Relaxed structures from a DFT study of one Y atom on free-standing monolayer h-BN with a Stone-Wales defect

They can include metastable forms and reference structures, such as a clean host or a free molecule. Learned potentials proposed many of the starting structures, and made any amorphous part.

A slab (36 B and 36 N atoms), relaxed in r2SCAN+rVV10:
72
Lattice="14.9964 0 0 -7.4982 12.9873 0 0 0 14" pbc="T T F"
B 1.875 0.379 7.023
B 4.374 0.379 7.014
B 6.873 0.379 7.008
B 9.373 0.379 7.011
B 11.872 0.379 7.02
B 14.372 0.379 7.026
N -0.625 1.822 7.019
N 1.875 1.822 7.022
N 4.374 1.822 7.021
N 6.873 1.822 7.017
N 9.373 1.822 7.014
N 11.872 1.822 7.015
B 0.625 2.544 7.016
B 3.124 2.544 7.02
B 5.624 2.544 7.021
B 8.123 2.544 7.016
B 10.622 2.544 7.011
B 13.122 2.544 7.011
N -1.875 3.987 6.997
N 0.625 3.987 7.003
N 3.124 3.987 7.016
N 5.624 3.987 7.023
N 8.123 3.987 7.017
N 10.622 3.987 7.004
B -0.625 4.708 6.992
B 1.875 4.708 7.005
B 4.374 4.708 7.019
B 6.873 4.708 7.021
B 9.373 4.708 7.008
B 11.872 4.708 6.994
N -3.124 6.152 6.984
N -0.625 6.152 6.979
N 1.875 6.152 6.995
N 4.374 6.152 7.016
N 6.873 6.152 7.021
N 9.373 6.151 7.005
B -1.875 6.873 6.976
B 0.625 6.873 6.982
B 3.124 6.873 7.004
B 5.624 6.873 7.02
B 8.123 6.873 7.014
B 10.622 6.873 6.992
N -4.374 8.316 6.992
N -1.875 8.316 6.973
N 0.625 8.316 6.978
N 3.124 8.316 7.002
N 5.624 8.316 7.021
N 8.123 8.316 7.016
B -3.124 9.038 6.984
B -0.625 9.038 6.976
B 1.875 9.038 6.991
B 4.374 9.038 7.015
B 6.873 9.038 7.023
B 9.373 9.038 7.008
N -5.624 10.481 7.014
N -3.124 10.481 6.992
N -0.625 10.481 6.983
N 1.875 10.481 6.996
N 4.374 10.481 7.018
N 6.873 10.481 7.027
B -4.374 11.202 7.007
B -1.875 11.202 6.992
B 0.625 11.202 6.993
B 3.124 11.202 7.01
B 5.624 11.202 7.026
B 8.123 11.202 7.024
N -6.873 12.645 7.027
N -4.374 12.645 7.016
N -1.875 12.645 7.004
N 0.625 12.645 7.003
N 3.124 12.645 7.015
N 5.624 12.645 7.027
